{"formula": "VP2", "sg": "C2/m", "xc": "DFT (r2SCAN)", "shortest V–X distance (X in the first shell) [Å]": 2.418, "largest V–ligand distance in the first coordination shell [Å]": 3.112}